Calculated properties

Q: What does HSE06+SOC give for hole-type charge carriers in Ag₆Mo₂O₇ClF₃ [P3m1, trigonal]?
A: The Seebeck coefficient at 900 K (doping 1e+18 per cm³) is 754 μV/K, the Seebeck coefficient at 900 K (doping 1e+19 per cm³) is 555 μV/K, the Seebeck coefficient at 900 K (doping 1e+20 per cm³) is 357 μV/K and the Seebeck coefficient at 900 K (doping 1e+21 per cm³) is 161 μV/K.